Simulation summary

According to scalar-relativistic Hartree-Fock, a free pair of neutral phosphorus and tantalum atoms (lowest electronic state found, spin-unrestricted) (remark: unlike r2SCAN's) has a net number of unpaired electrons at 0.25 Å of 2, a net number of unpaired electrons at 1 Å of 4, a net number of unpaired electrons at 1.1 Å of 4, a net number of unpaired electrons at 1.2 Å of 4, a net number of unpaired electrons at 1.5 Å of 4 and a net number of unpaired electrons at 1.8 Å of 2.
According to scalar-relativistic Hartree-Fock, an isolated pair of neutral Rb and La atoms (lowest electronic state found, spin-unrestricted) (remark: unlike r2SCAN's) has a net number of unpaired electrons at 0.9 Å of 2, a net number of unpaired electrons at 1.5 Å of 4 and a net number of unpaired electrons at 1.6 Å of 4.
At the scalar-relativistic r²SCAN level, an isolated pair of neutral B and Cl atoms (lowest electronic state found, spin-unrestricted) shows a net number of unpaired electrons at 1.3 Å of 0.00 and a net number of unpaired electrons at 1.4 Å of 0.00.
According to scalar-relativistic CCSD(T), an isolated pair of neutral Rh and Hg atoms (lowest electronic state found, spin-unrestricted) (remark: unlike r2SCAN's) has a net number of unpaired electrons at 1.2 Å of 5 and a net number of unpaired electrons at 2.6 Å of 1.
At the scalar-relativistic Hartree-Fock level, a free pair of neutral silver and cadmium atoms (lowest electronic state found, spin-unrestricted) (remark: unlike r2SCAN's) shows a net number of unpaired electrons at 0.4 Å of 5 and a net number of unpaired electrons at 0.45 Å of 5.
At the scalar-relativistic r²SCAN level, a free pair of neutral helium and lutetium atoms (lowest electronic state found, spin-unrestricted) shows a net number of unpaired electrons at 0.6 Å of 1, a net number of unpaired electrons at 0.7 Å of 1, a net number of unpaired electrons at 0.8 Å of 1, a net number of unpaired electrons at 0.9 Å of 1, a net number of unpaired electrons at 1 Å of 1 and a net number of unpaired electrons at 1.1 Å of 1.
According to scalar-relativistic CCSD(T), an isolated pair of neutral Mn atoms (lowest electronic state found, spin-unrestricted) (remark: unlike r2SCAN's) has a net number of unpaired electrons at 2.2 Å of 0.00.
At the scalar-relativistic Hartree-Fock level, a free pair of neutral ruthenium and barium atoms (lowest electronic state found, spin-unrestricted) (remark: unlike r2SCAN's) shows a net number of unpaired electrons at 0.7 Å of 2, a net number of unpaired electrons at 0.9 Å of 2, a net number of unpaired electrons at 1.8 Å of 2 and a net number of unpaired electrons at 2 Å of 2.
At the scalar-relativistic r²SCAN level, a free pair of neutral argon and vanadium atoms (lowest electronic state found, spin-unrestricted) shows a net number of unpaired electrons at 1.1 Å of 5, a net number of unpaired electrons at 1.2 Å of 3, a net number of unpaired electrons at 1.3 Å of 5, a net number of unpaired electrons at 1.4 Å of 5, a net number of unpaired electrons at 1.5 Å of 5 and a net number of unpaired electrons at 1.6 Å of 5.
According to scalar-relativistic ωB97M-V, an isolated pair of neutral Co and I atoms (lowest electronic state found, spin-unrestricted) (remark: unlike r2SCAN's) has a net number of unpaired electrons at 0.35 Å of 2 and a net number of unpaired electrons at 1.2 Å of 0.00.
According to scalar-relativistic r²SCAN, a free pair of neutral cobalt and rhodium atoms (lowest electronic state found, spin-unrestricted) has a net number of unpaired electrons at 0.7 Å of 2, a net number of unpaired electrons at 0.8 Å of 2, a net number of unpaired electrons at 0.9 Å of 2, a net number of unpaired electrons at 1.3 Å of 2, a net number of unpaired electrons at 1.4 Å of 2 and a net number of unpaired electrons at 1.5 Å of 2.
At the scalar-relativistic r²SCAN level, a free pair of neutral tellurium and lanthanum atoms (lowest electronic state found, spin-unrestricted) shows a net number of unpaired electrons at 1.5 Å of 3, a net number of unpaired electrons at 1.6 Å of 3, a net number of unpaired electrons at 1.8 Å of 3, a net number of unpaired electrons at 2 Å of 1, a net number of unpaired electrons at 2.2 Å of 1 and a net number of unpaired electrons at 2.4 Å of 1.